{"formula": "Mg₂ZnCl₆", "sg": "C2/m", "case": "ε_biax = -2% in the (001) plane", "xc": "LDA", "computed band-gap energy [eV]": 4.6}
{"formula": "NbWSe₂Te₂", "sg": "P3m1", "case": "ε_biax = -3% in the (0001) plane", "xc": "LDA", "computed band-gap energy [eV]": 0.0}
{"formula": "In2GeSiO7", "sg": "Cm", "case": "+1.5% biaxial strain in the (100) plane, other dimensions held", "xc": "HSE06@PBE", "computed band-gap energy [eV]": 3.7}
{"formula": "LiF", "sg": "Fm3̄m", "case": "uniaxial [001] strain of -0.5%", "xc": "HSE06@PBE", "computed band-gap energy [eV]": 11.1, "experimental value": "unstrained LiF (Fm-3m): band gap = 13.7 eV (single crystal, direct)"}